At the DFT (r2SCAN) level, Mn on the Sc site at the Σ5 (310)[001] symmetric tilt grain boundary of L1_2 Al3Sc (areal solute density 0.95 atoms/nm²) shows a min. Mn-Al interatomic distance, d_min of 2.75 Å, a min. Mn-Sc interatomic distance, d_min of 3.44 Å, a normal expansion relative to the clean grain boundary of -0.06 Å and a Mn dopant magnetic moment of 3.51 μB.